First-principles data

When B solute at the Σ17(410)[001] STGB in fcc Cu (1.26 solute atoms per nm²) is calculated with DFT-r2SCAN (remark: this method missed its lab check), the most negative segregation energy among the sites, from the most stable site in bulk Cu (negative = attractive) is -1.56 eV.
We ran HSE06-D3(BJ)//r²SCAN+rVV10 on the reaction O-H* + SiH3Cl → O-SiH3* + HCl (first ligand exchange) on hydroxylated m-HfO2(-111) surface with 2.3 nm⁻² terminal and 2.3 nm⁻² bridging OH (1.31 nm² cell) (remark: r2SCAN+rVV10 missed its lab check on barriers; a higher saddle may lie on the way; a lower path may exist; other bonds change too) and found that its activation energy from the adsorbed state is 1.56 eV, its barrier height measured from the separated reactants is -0.08 eV, its reverse activation energy from an intermediate is 1.91 eV and its overall kinetic barrier (largest E_later − E_earlier over all pairs of states, counting desorption) is 1.81 eV.
When an In dangling bond (backed by two As and one O) near the interface of HfO2 on In-terminated InAs(001) (0.3 Å into the InAs from interface 1, the upper cation-terminated (001) face of InAs against HfO2, total charge 0, reaction: among the atoms of In• + HF, a step that breaks As-In and F-H and forms As-H) is calculated with DFT-HSE06 (remark: one path at one site in one model; a more direct path may be much lower; not checked against measurements), the apparent activation energy relative to the separated neutral dangling bond and gas-phase HF is 0.57 eV.
When Au on Al's site in wurtzite AlN [P63mc] (net spin 2 μB at charge 0 and 1 μB at charge -1) is calculated with r²SCAN + one-dimensional multiphonon theory with HSE06 coupling (remark: from an extrapolated curve; other routes probably dominate; such values missed their lab check badly, and real capture can be far faster), the σ_p(T = 300 K) for direct multiphonon capture of a hole at a defect of charge -1 is 5.9e-24 cm².
We ran LAK ΔSCF on r²SCAN geometries on the nearest metal to an H on metal at an O vacancy holding one H (charge -1; with two electrons trapped on metals) in glassy InGaZnO4 (remark: not checked against measurements; a learned potential made the glass; most sites may ionize in a larger cell; some sites include a lasting rearrangement of the glass; most sites are probably less stable than at charge +1) and found that its 1σ of the In 3d CLS (N = 16 sites with In as that atom) is 0.28 eV.
When antipolar orthorhombic (Pbca) Hf0.5Zr0.5O2 with Ti on 12.5% of the cation sites (clamped to the polar phase's (111) plane at 0% biaxial strain, in its own lowest orientation, one quasi-random Hf14Zr14Ti4O64 cell) is calculated with r²SCAN+rVV10 (remark: not checked against measurements), the shortest pseudocubic lattice parameter is 4.977 angstrom, the intermediate-length cell edge in the pseudocubic setting is 5.036 angstrom and the longest cell edge in the pseudocubic setting is 5.218 angstrom.
When vacancy-assisted Al migration in SiTi [Pnma, orthorhombic] (on Si's site, paired with a vacancy of Si, axes b < c < a) is calculated with DFT-r2SCAN, the Q_B(Al, TS) from Bader charge analysis is -0.02 e, the transition-state aluminum magnetic moment is 0.02 Bohr magnetons, the relaxation volume at the saddle point is 6.4 Å³, the closest Al-Ti contact in the saddle-point configuration is 2.37 angstrom and the closest Al-Si contact in the saddle-point configuration is 2.81 angstrom.
We ran RPBE on B segregant at the coincidence interface between Cu(111) and β-Si3N4(0001) (one solute atom per 0.50 nm², matched at 9:1 surface cells, rotated by 0°, Si3N4 strained by -0.3% and -0.3%) (remark: the same calculation in r2SCAN missed its lab check; an idealized interface, with no sites tried inside the Si3N4; the fracture surfaces are metastable; the conductor would break within itself first; holds only for this coverage, as the guest rebuilds the face; includes a transfer of charge that parted faces wouldn't have) and found that its Δ(2γ_int) per solute atom in the Rice-Wang model, solute on the Si3N4 fracture surface (negative = embrittling) is -1.79 eV.